MoRu₂Ni₂ in I4mm, (110) surface, 5.5 Å thick by HISS -> DOS near E_F (about ±0.2 eV) 0.690 states/eV per atom
Hf₂Zr₃N₄ in P3̄m1 by DFT (r2SCAN) -> DOS near E_F (about ±0.2 eV) 0.428 states/eV per atom
Ga₂BiSbO₈ in Cmmm, (010) surface, 10.0 Å thick by DFT (r2SCAN) -> mean nearest-neighbour distance 1.968 Å, distance between the top and bottom atomic planes of the slab 9.337 Å, minimum interatomic distance 1.906 Å
TiPdNiGa in F4̄3m by r2SCAN+rVV10 -> theoretical VBM–CBM gap 0.00 eV